We ran r²SCAN on InAlP2 (P-4m2) with C on 3.12% of the In sites (3.4×10²⁰ cm⁻³) (ordered alloy, periodic array of neutral dopants, at the undoped r2SCAN lattice, site symmetry m) (remark: not checked against measurements; another form is close in energy, and other methods may prefer it) and found that its mean linear lattice strain if the cell were freed is -0.308 %, its lattice strain along c if the cell were freed is -0.344 %, its lattice strain perpendicular to c if the cell were freed is -0.291 %, its linear lattice strain per dopant density is -9.07 Å³ and its calculated change in the band gap from the dopants' lattice strain alone is -0.014 eV.
When a single Fe adatom at an A step (with a square microfacet) of Au(111) is calculated with transition-state theory on RPBE with r²SCAN+rVV10's prefactor (remark: the same calculation in r2SCAN+rVV10 missed its lab check on barriers; the adatom is metastable, as it's lower once it enters or rearranges the surface), the rate per path of descending the step by a hop (25 °C) is 66000 s⁻¹, the rate per path of descending the step by a hop (100 °C) is 2.3e+06 s⁻¹, the rate per path of descending the step by a hop (250 °C) is 1.3e+08 s⁻¹ and the rate per path of descending the step by a hop (400 °C) is 1.3e+09 s⁻¹.
We ran r²SCAN ΔSCF on r²SCAN+rVV10 geometries on a Hf atom (bonded to 4 Cl and H) of intact adsorbed HfCl4 on H-terminated Ge(100)-(2×1) (one H per dimer atom) (coverage 0.78 × 10¹⁴ cm⁻²) (remark: not checked against measurements; less sure, as electrons probably drifted into a level that the hole pulls down; less sure for a transition metal in a compound) and found that its core-level Hf 4f7/2 binding-energy shift (relative to Hf bonded to 4 Cl in gaseous HfCl4) is -2.00 eV and its final-state (screening) part of the Hf 4f7/2 shift (relative to Hf bonded to 4 Cl in gaseous HfCl4) is -1.66 eV.
We ran LAK on r²SCAN geometries on an O atom (bonded to 3 Ga; 3.28 Å from the defect) at an O vacancy holding one H (charge -1; as H on metal; the missing O was bonded to 3 Ga; nearest metals Ga at 1.8 Å, Ga at 1.8 Å, Ga at 2.6 Å, Ga at 3.4 Å and Ga at 3.5 Å) in a-InGaO (In:Ga = 1:5) (remark: such values missed their lab check; a learned potential made the glass; metals trap two of the electrons, and in HSE06 such forms are almost never as stable as charge +1; includes a lasting rearrangement of the glass) and found that its quadrupole coupling C_Q of ¹⁷O is 4.36 MHz.
When the aqueous cleavage of the Sc-O bond of Sc(OH)F(H2O)-OSc(OH)2(H2O) (a cluster model of Sc2O3) by OH⁻ (3 further explicit waters, etchant at 1 mol/L, hydrolysis) is calculated with ωB97M-V/C-PCM//B3LYP-D4 (remark: this method missed its lab check; the change with temperature is unreliable; the metal has fewer neighbors than in many solids, so may react far more easily than its film; the metal may hold too few waters; ωB97M-V's barriers on metals are below measured ones; forms with a further bridge, which can be much lower, were left out), the log10 of the Eyring rate per bond in s⁻¹ (80 °C, 1 mol/L of etchant) is 8.0.
We ran RPBE at r²SCAN's lattice on Hf_La–Si_La in A-type La2O3 (charge state +2, 4-coordinated O site, C1 but close to Cs symmetry) and found that its mean distance from Si to 4 O neighbours (for the defect's Si) is 1.672 Å.
We ran rev-vdW-DF2 on HCHO* on PhEt-covered Mo(110) (1.7 PhEt nm⁻²) (1.75 nm² cell, PhEt: ethylbenzene) (remark: this method missed its lab check on clean surfaces; the search may have missed a lower arrangement of the layer) and found that its adsorption energy (negative if bound) is -2.37 eV.
When the reaction Al(CH3CH(CH2)CH3)3* → Al(CH3CH(CH2)CH3)2* + CH3CH(CH2)CH3* on Al-terminated Ni2Al3(10-11) is calculated with r²SCAN+rVV10//rev-vdW-DF2 (remark: this method puts whole depositions too far uphill), the reaction energy (each species adsorbed separately) is -0.91 eV.
When the reaction O-H* + O-Fe(C5H5)* → (O)2Fe* + CpH (later ligand exchange; following O-H* + FeCp2 → O-Fe(C5H5)* + CpH; the grafted Fe is bonded to one O and one OH of the surface) on amorphous SiO2 surface with an OH density of 4.1 nm⁻² (1.45 nm² surface cell) is calculated with RPBE//r²SCAN+rVV10 (remark: not checked against measurements; may be largely strain; one patch of a glass that a learned potential made), the reaction energy (to the separated products) is 0.67 eV.
We ran RPBE on Ti transport along the (11-22)/[1-100] symmetric tilt grain boundary in hexagonal close-packed Ru (remark: the same calculation in r2SCAN missed its lab check) and found that its energy of the substitutional Ti above the most stable state of Ti there is 0.00 eV and its energy of the pair of substitutional Ti and a vacancy on Ru sites above the most stable state of Ti there is 1.99 eV.
We ran HSE06 ΔSCF on an added W atom (bonded to 5 O at 1.75 to 1.96 Å; 2.2 Å into the amorphous InGa3Zn2O8 from the interface) at W on Ga's site with added H (charge +4; 2.5 Å into the amorphous InGa3Zn2O8 from the interface) in a stack of non-crystalline Al2O3 layer over a non-crystalline InGa3Zn2O8 underlayer (remark: atoms' shifts narrowly missed their lab check; one small model of the interface; includes a wider rearrangement of the stack; an unsure alignment; a lower structure may be missing) and found that its core-level W 4f7/2 binding energy (from the valence band maximum of amorphous InGa3Zn2O8, calibrated to one measured line) is 33.94 eV.
We ran r²SCAN on substitutional Mn at a Si site of the coincidence interface joining Si-terminated NiSi2(111) to O-terminated alpha-quartz SiO2(0001) (one impurity atom per 0.88 nm², near-coincidence match of 7:4 surface cells, in-plane rotation 19.1°, misfit accommodated by straining SiO2 2.4% and 2.4%) (remark: this method missed its lab check; an idealized interface, with no sites tried inside the SiO2; the partner has distorted; the conductor would break within itself first; the bare oxygen-rich face may have a lower form) and found that its Rice-Wang change in the work of separation per solute atom (negative if embrittling) (solute on the NiSi2 fracture surface) is -0.52 eV and its change in the work of separation per area (solute on the NiSi2 fracture surface) is -0.09 J/m².
We ran r²SCAN on an O atom (bonded to 1 In and 2 Ga; 3.38 Å from the defect) at an O vacancy (charge +2; the missing O was bonded to 3 In and 1 Ga; nearest metals In at 2.4 Å, Ga at 2.5 Å, In at 2.5 Å, In at 2.6 Å and Ga at 3.3 Å) in a-InGaO (In:Ga = 2:1) (remark: not checked against measurements; a learned potential made the glass; includes a lasting rearrangement of the glass; without the cell's charged background, about 0.2 eV higher per unit of positive charge; with the core hole its sign may differ) and found that its initial-state O 1s binding-energy shift (relative to its element's mean in the defect-free film) is 0.23 eV and its initial-state O 1s binding-energy shift (relative to the same atom without the defect) is -0.07 eV.
When one Pt atom on free-standing pristine monolayer 1H-MoS2, at 6% biaxial tension (where it lands) is calculated with r²SCAN+rVV10 (remark: this method missed its lab check), the distance from the sheet's mid-plane is 2.61 Å.
We ran LAK on r²SCAN geometries on an O atom (bonded to 1 Ga and 3 Zn; 3.09 Å from the defect) at an O vacancy with one H 2.2 Å away (charge -1; as H on metal; the missing O was bonded to 2 Ga and 1 Zn; the metals nearest to the vacant site are Ga at 1.2 Å, Zn at 1.9 Å, Ga at 2.4 Å, Ga at 2.7 Å and Zn at 3.1 Å) in a-GaZnO (Ga:Zn = 2:1) (remark: such values missed their lab check; a learned potential made the glass; metals trap two of the electrons) and found that its quadrupole coupling C_Q of ¹⁷O is -1.68 MHz.
When the recoil ejection of SiCl from the surface of 2×1-reconstructed Si0.5Ge0.5(100) with one H on each dimer atom, modified by H-to-Cl replacement at 3.3 per nm² (center-of-mass impulse on SiCl along the outward normal, with its Si atom 1.93 Å below the highest atom and 3 Si-Ge bonds to the substrate, cell area 1.22 nm², T = 0 K) is calculated with PBEsol on r²SCAN geometries (remark: not checked against measurements), the frozen-atom removal energy (to take neutral SiCl far away with every atom frozen) is 5.80 eV.
We ran HSE on Tc on Al's site in alpha-Al2O3 (R-3c) (in its lowest form at each charge) (remark: the supercell may bias an open shell's anisotropy; not checked against measurements) and found that its slope of the formation energy with tensile biaxial strain in the (001) plane (charge 0) is -190 meV/%, its slope of the formation energy with tensile strain under uniaxial stress along [100] (charge 0, minimum over orientations) is -73 meV/% and its slope of the formation energy with tensile strain under uniaxial stress along [100] (charge 0, maximum over orientations) is -56 meV/%.
When B on Al's site next to interstitial H in wurtzite AlN (P63mc) (net spin 1 μB at charge 0 and 0 μB at charge -1, in a metastable form at charge -1) is calculated with r²SCAN + one-dimensional multiphonon theory with HSE06 coupling (remark: one charge is never the lowest (negative U); such values missed their lab check badly, and real capture can be far faster), the direct multiphonon capture cross-section at 300 K (electron capture at charge 0) is 1.1e-15 cm².
We ran r²SCAN on H migration by the interstitial mechanism in TaSi2 (P6222) (at the highest saddle for diffusion along [001], H next to 2 Si and 1 Ta) and found that its vibrational energy ħω of H in the fixed host (lower of two modes across the path) is 182 meV and its vibrational energy ħω of H in the fixed host (higher of two modes across the path) is 212 meV.
When Si_C–O_i in 4H-SiC (4H polytype, charge -1, spin 1/2, on the hexagonal site of C, about Cs symmetry, nucleus: Si with 1 O at 1.82 Å and 4 Si at 2.15 to 2.24 Å, part of the defect and with the most spin) is calculated with DD-PBE0 on HSE06 geometries (remark: this charge is never the stable one; the isotropic part lacks core polarization), the isotropic ²⁹Si hyperfine coupling a is -75.3 MHz and the axial ²⁹Si hyperfine coupling b (A∥ = a + 2b) is -17.6 MHz.
When an O atom (bonded to 1 In and 2 Ga; 3.32 Å from the defect) at an O vacancy (charge 0; the missing O was bonded to 3 In and 1 Ga; nearest metals Ga at 1.8 Å, In at 2.0 Å, In at 2.0 Å, In at 2.8 Å and In at 3.6 Å) in a-InGaO (In:Ga = 1:2) is calculated with r²SCAN (remark: not checked against measurements; a learned potential made the glass; with the core hole its sign may differ), the initial-state O 1s binding-energy shift (relative to its element's mean in the defect-free film) is 0.13 eV and the initial-state O 1s binding-energy shift (relative to the same atom without the defect) is 0.15 eV.
We ran rev-vdW-DF2 on the reaction Co(tmeda)Cl2* → Co(CH3N(CH2)CH2CH2N(CH3)CH3)Cl2* + H* on Co/Si-terminated CoSi(100) precovered with 6.4 Cl per nm² (1.56 nm² cell, tmeda: tetramethylethylenediamine) (remark: this method missed its lab check on clean surfaces' barriers; the barrier may be too low, as DFT didn't follow the whole path; the clean surface was searched harder than the layer; it binds differently on the clean surface) and found that its energy of the transition state less that on the clean surface, both relative to the gas is 2.54 eV.
We ran HSE06 ΔSCF on r²SCAN+rVV10 geometries on a C atom (in C4H13N2OTi; bonded to 3 H and N; one of 4 alike) of the adsorbed product of the step O-Ti(NMe2)3* + OH → O-Ti(NMe2)2(OH)* + NMe2 (earlier: Ti(NMe2)4 binds at O-H and loses NMe2 as HNMe2) on hydroxyl-covered anatase TiO2(001) with a terminal OH density of 4.7 × 10¹⁴ cm⁻² (coverage 0.78 × 10¹⁴ cm⁻²) (remark: not checked against measurements; the real surface's full reconstruction is left out; the product may have lower forms) and found that its core-level C 1s binding-energy shift (relative to C bonded to 3 H and N in gaseous Ti(NMe2)4, a mean over 8 such atoms) is -0.32 eV.
When an N atom (bonded to 2 C and Hf, and to Si of the surface; one of 3 alike) of intact adsorbed Hf(NEtMe)4 on bare β-Si3N4 (0001) surface (coverage 0.67 × 10¹⁴ cm⁻²) is calculated with r²SCAN ΔSCF on r²SCAN+rVV10 geometries (remark: its lab check passed, but had no case like this; the surface is metastable, as it has a lower form; partly dissociated, with a bond stretched by over 18%), the core-level N 1s binding energy (from the vacuum level of the adsorbate-free surface, calibrated to one measured line) is 404.53 eV, the core-level N 1s binding-energy shift (relative to the substrate's own line) is 1.89 eV, the initial-state part of the N 1s shift (relative to the substrate's own line) is 1.78 eV and the final-state (screening) part of the N 1s shift (relative to the substrate's own line) is 0.11 eV.
We ran LC-ωPBE-D3(BJ)/SMD//B3LYP-D4 with no outer waters on the reaction of [Hf(C5H7O2)(OH)3(H2O)] with C5H8O2 in water to give [Hf(C5H7O2)2(OH)2(H2O)] and H2O (ligand, in any protonation state: acetylacetonate) (remark: not checked against measurements, and ωB97M-V/SMD's mean absolute error on binding constants is 9.3 log units) and found that its log10 of the equilibrium constant at 25 °C is 1.0.
We ran r²SCAN on Mn substituting for Mo at the (103)[010] symmetric tilt grain boundary in C11b MoSi2 (one solute atom per 0.99 nm²) (remark: not checked against measurements) and found that its Rice-Wang change in the work of separation per solute atom (negative if embrittling) (solute at its most stable site on either fracture surface) is -1.11 eV, its change in the work of separation per area (solute at its most stable site on either fracture surface) is -0.18 J/m² and its free-surface segregation energy from a substitutional site in bulk MoSi2 (negative if bound) (solute at its most stable site on either fracture surface) is -1.37 eV.
When an O atom (bonded to 1 In and 3 Zn; 3.11 Å from the defect) at an O vacancy holding one H (charge +1; as H on metal; the missing O was bonded to 4 Zn; nearest metals Zn at 1.8 Å, Zn at 2.1 Å, Zn at 2.7 Å, Zn at 2.8 Å and Ga at 3.5 Å) in amorphous In-Ga-Zn oxide (In:Ga:Zn = 1:3:6) is calculated with r²SCAN (remark: such values missed their lab check; a learned potential made the glass; the sign means little, as η is near 1), the quadrupole coupling C_Q of ¹⁷O is 1.51 MHz and the field-gradient asymmetry η is 0.99.
When the point defect Au_Hf in monoclinic HfO2 (P21/c) (q = -3, off-site relaxation to a geometry resembling Au_i + neighboring vacancy) is calculated with GGA-PBEsol, the distance from Au to O (the 2 nearest O among the neighbors of Au and of its starting site) is 1.99 Å, the stretching force constant between Au and O (the 2 nearest O among the neighbors of Au and of its starting site) is 15.9 eV/Å², the distance from Au to O (the 3rd nearest O among the neighbors of Au and of its starting site) is 2.59 Å, the stretching force constant between Au and O (the 3rd nearest O among the neighbors of Au and of its starting site) is 0.3 eV/Å², the distance from Au to O (the 4th nearest O among the neighbors of Au and of its starting site) is 2.67 Å and the stretching force constant between Au and O (the 4th nearest O among the neighbors of Au and of its starting site) is 1.7 eV/Å².
When a free-standing 1.14 nm thick (001) film of TaP (I41md) (8 atomic layers, unlike faces with the top one Ta-terminated, with 9 H atoms/nm² adsorbed in an ordered layer on the top face) is calculated with r²SCAN, the height of H above the film's highest atom is 1.19 Å and the shortest distance from adsorbed H to Ta is 2.04 Å.
We ran r²SCAN on an extra Be atom in amorphous Ta4N (relaxed from the largest voids, mean over sites) (remark: this method missed its lab check; a learned potential made the glass; single hops understate the barrier to diffusion) and found that its barrier of the easiest single hop is 1.98 eV and its solution energy at the easiest hop's saddle (against bulk Be) is 1.22 eV.
We ran r²SCAN with HSE06 band edges on the point defect Mn_Al in monoclinic Al7BN8 (Cm) (alloy with ordered site occupancy, 4b crystallographic site with 4 adjacent nitrogen atoms, 1.90 Å away on average) (remark: a charge may not be stable; the carriers may be the host's own; this method missed its lab check) and found that its lowest stable charge is -2 e.
We ran binary-encounter-Bethe (BEB) theory on G0W0 levels//ωB97X-D3(BJ) on gaseous GeMe3(OCH2CF3) (name: trimethyl(2,2,2-trifluoroethoxy)germane) (remark: not checked against measurements) and found that its electron-impact ionization rate coefficient (Maxwellian electrons, kT = 2 eV) is 2.7e-16 m³/s, its electron-impact ionization rate coefficient (Maxwellian electrons, kT = 3 eV) is 2.7e-15 m³/s, its electron-impact ionization rate coefficient (Maxwellian electrons, kT = 5 eV) is 2.1e-14 m³/s and its electron-impact ionization rate coefficient (Maxwellian electrons, kT = 10 eV) is 1.2e-13 m³/s.